rock-salt PaN(110)/tetragonal CdZnTe2(112) [zincblende (110)] interface
functional: r2SCAN+rVV10 with HSE06 band edges
remark: this method failed a lab check: a barrier's change between two metals on one substrate
electron barrier: 0.676 eV
hole barrier: 0.853 eV

Fm-3m Co2MnAl(100) on R-3m Ca2PI(10-14)
functional: r2SCAN+rVV10 with HSE06 band edges
remark: this method failed a lab check: a barrier's change between two metals on one substrate
electron barrier: 0.435 eV
hole barrier: 1.89 eV

In on an InGaAs2(001) substrate
functional: r2SCAN with HSE06 band edges
remark: this method failed a lab check: a barrier's change between two contacts on one III–V crystal; this method failed a lab check: a barrier's change between two nitrides or other such compounds on Si or Ge
electron barrier: 0.0947 eV
hole barrier: 0.424 eV

rhombohedral Y2C(10-14)/tetragonal BiOI(001) interface
functional: r2SCAN+rVV10 with HSE06 band edges
remark: this method failed a lab check: a barrier's change between two metals on one substrate
electron barrier: -0.289 eV
hole barrier: 2.30 eV

Cmcm ZrSi(111) on Fm-3m ZrO2(111)
functional: r2SCAN+rVV10 with HSE06 band edges
remark: this method failed a lab check: a barrier's change between two metals on one substrate
electron barrier: 0.774 eV
hole barrier: 4.22 eV

HfSi2 on a GaAs(100) substrate
functional: r2SCAN with HSE06 band edges
remark: this method failed a lab check: a barrier's change between two contacts on one III–V crystal; this method failed a lab check: a barrier's change between two nitrides or other such compounds on Si or Ge
electron barrier: 0.768 eV
hole barrier: 0.458 eV

I4/mcm W5Si3(101) on P212121 BaSiO3(001)
functional: r2SCAN+rVV10 with HSE06 band edges
remark: this method failed a lab check: a barrier's change between two metals on one substrate
electron barrier: 1.58 eV
hole barrier: 4.88 eV

fcc Pt(111)/monoclinic Y2SiO5(11-1) interface
functional: r2SCAN+rVV10 with HSE06 band edges
remark: this method failed a lab check: a barrier's change between two metals on one substrate
electron barrier: 3.73 eV
hole barrier: 2.83 eV

amorphous Al0.8Tb0.2O0.91N0.39/4H-SiC stack
functional: r2SCAN with hybrid band edges
remark: a learned potential made the glass; this method failed a lab check: barrier for electrons; 4f levels left out
electron barrier: 0.691 eV

cubic ScPt3(110)/perovskite GdScO3(001) interface
functional: r2SCAN+rVV10 with HSE06 band edges
remark: this method failed a lab check: a barrier's change between two metals on one substrate; 4f levels left out
electron barrier: 3.60 eV
hole barrier: 2.68 eV

monoclinic Co2Al9(101)/trigonal Ge2As2Te5(0001) interface
functional: r2SCAN+rVV10 with HSE06 band edges
remark: this method failed a lab check: a barrier's change between two metals on one substrate
electron barrier: 0.116 eV
hole barrier: 0.336 eV

Ta(100)/PtSe2 monolayer junction
functional: r2SCAN+rVV10 with HSE06 band edges
remark: the sheet didn't stay whole; this method failed a lab check: a barrier's change between two contacts, against spectra
electron barrier: 1.60 eV
hole barrier: 0.137 eV

P213 RhSi(100) on P3221 SiO2(01-11)
functional: r2SCAN+rVV10 with HSE06 band edges
remark: this method failed a lab check: a barrier's change between two metals on one substrate
electron barrier: 3.67 eV
hole barrier: 4.19 eV

orthorhombic HfSi2(010)/rhombohedral Al2O3(11-23) interface
functional: r2SCAN+rVV10 with HSE06 band edges
remark: this method failed a lab check: a barrier's change between two metals on one substrate
electron barrier: 3.53 eV
hole barrier: 4.67 eV

Lu3Si5 on a Si(100) substrate
functional: r2SCAN with HSE06 band edges
electron barrier: 0.0483 eV
hole barrier: 1.07 eV

cubic LuMg(100)/tetragonal Cu2ZnGeSe4(001) interface
functional: r2SCAN+rVV10 with HSE06 band edges
remark: this method failed a lab check: a barrier's change between two metals on one substrate
electron barrier: 0.304 eV
hole barrier: 0.491 eV

amorphous Al0.6Si0.4O1.03N0.44/4H-SiC stack
functional: r2SCAN with hybrid band edges
remark: a learned potential made the glass; this method failed a lab check: barrier for electrons
electron barrier: 1.17 eV

fcc Al(100)/orthorhombic InBr(010) interface, fit 2
functional: r2SCAN+rVV10 with HSE06 band edges
remark: this method failed a lab check: a barrier's change between two metals on one substrate
electron barrier: 0.861 eV
hole barrier: 0.445 eV

P6222 NbSi2(0001) on P-6m2 InSe(0001)
functional: r2SCAN+rVV10 with HSE06 band edges
remark: this method failed a lab check: a barrier's change between two metals on one substrate
electron barrier: -0.128 eV
hole barrier: 1.23 eV

P-3m1 Ta2C(0001) on F-43m ZnS(100), fit 2
functional: r2SCAN+rVV10 with HSE06 band edges
remark: this method failed a lab check: a barrier's change between two metals on one substrate
electron barrier: 0.890 eV
hole barrier: 2.51 eV

hexagonal SrAg5(10-10)/β-Mg2V2O7(001) interface
functional: r2SCAN+rVV10 with HSE06 band edges
remark: this method failed a lab check: a barrier's change between two metals on one substrate
electron barrier: 0.386 eV
hole barrier: 3.84 eV

tetragonal Nb3Si2(100)/orthorhombic Te2SO7(010) interface
functional: r2SCAN+rVV10 with HSE06 band edges
remark: this method failed a lab check: a barrier's change between two metals on one substrate
electron barrier: 1.91 eV
hole barrier: 2.91 eV

bcc Nb(110)/zinc-blende ZnTe(110) interface
functional: r2SCAN+rVV10 with HSE06 band edges
remark: this method failed a lab check: a barrier's change between two metals on one substrate
electron barrier: 0.746 eV
hole barrier: 1.29 eV

Au(111)/baddeleyite-structured ZrO2(111) interface
functional: r2SCAN+rVV10 with HSE06 band edges
electron barrier: 1.98 eV
measured: Au on ZrO2: Schottky barrier for electrons = 3.5 eV (ALD film on (100) Si, internal photoemission)